First-principles data

- amorphous Si0.535N0.465:H (14 at.% H, ρ = 2.864 g/cm³): DFT-r2SCAN (remark: a learned potential made the glass) static dielectric constant 9.80
- amorphous In73Si12Ga10Hf5 oxide: DFT-r2SCAN (remark: a learned potential made the glass) static dielectric constant 14.4
- amorphous Ge–Se (22 at.% Ge and 78 at.% Se): r2SCAN with HSE06's shift (remark: a learned potential made the glass) index of refraction at 1550 nm 2.449
- amorphous InSnWOx (In:Sn:W = 49:40:11): r2SCAN with HSE06's shift (remark: a learned potential made the glass) calculated E_Tauc 2.82 eV, index of refraction at 633 nm 2.102
- amorphous Si-Al-O-N (cation ratio Si:Al = 58:42, N/(N+O) = 0.55): r2SCAN+rVV10 (remark: a learned potential made the glass) ρ 2.935 g/cm³, modulus of elasticity 181 GPa, average number of nearest neighbors per cation 4.08, bond length (mean) 1.764 Å, formation energy E_f -1.95 eV atom⁻¹
- amorphous SiLaOx (Si:La = 60:40): DFT-r2SCAN (remark: a learned potential made the glass) energy of formation -3.267 eV atom⁻¹
- amorphous SiLaZnOx (Si:La:Zn = 57:37:6): r2SCAN+rVV10 (remark: a learned potential made the glass) ρ 4.202 g/cm³, modulus of elasticity 73.9 GPa, average number of nearest neighbors per cation 5.17, bond length (mean) 2.100 Å, formation energy E_f -3.25 eV atom⁻¹
- amorphous hafnium titanium oxide (Ti/(Hf+Ti) = 0.49): r2SCAN with HSE06's shift (remark: a learned potential made the glass) calculated E_Tauc 4.17 eV, index of refraction at 633 nm 2.278
- amorphous SiZrPOx (Si:Zr:P = 71:23:6): DFT-r2SCAN (remark: a learned potential made the glass) static dielectric constant 5.97
- amorphous PbAlLaTeOx (Pb:Al:La:Te = 19:15:15:51): r2SCAN+rVV10 (remark: a learned potential made the glass) ρ 5.901 g/cm³, modulus of elasticity 45.6 GPa, average number of nearest neighbors per cation 4.76, bond length (mean) 2.180 Å, formation energy E_f -1.85 eV atom⁻¹
- amorphous InSnAlOx (In:Sn:Al = 43:32:25): r2SCAN+rVV10 (remark: a learned potential made the glass) ρ 6.037 g/cm³, modulus of elasticity 124 GPa, average number of nearest neighbors per cation 5.47, bond length (mean) 2.053 Å, formation energy E_f -2.11 eV atom⁻¹
- amorphous HfTiLaAlOx (Hf:Ti:La:Al = 45:24:23:8): r2SCAN with HSE06's shift (remark: a learned potential made the glass) calculated E_Tauc 4.30 eV, index of refraction at 633 nm 2.141
- amorphous Sn-Ga-In-O (cation ratio Sn:Ga:In = 71:15:14): r2SCAN with HSE06's shift (remark: a learned potential made the glass) calculated E_Tauc 2.29 eV, index of refraction at 633 nm 2.066
- amorphous Si56La38Mg6 oxide: DFT-r2SCAN (remark: a learned potential made the glass) energy of formation -3.246 eV atom⁻¹
- amorphous Si54Al33Ca13 oxide: DFT-r2SCAN (remark: a learned potential made the glass) static dielectric constant 5.76
- amorphous Sn-Ga-In-O (cation ratio Sn:Ga:In = 52:28:20): r2SCAN with HSE06's shift (remark: a learned potential made the glass) index of refraction at 633 nm 2.050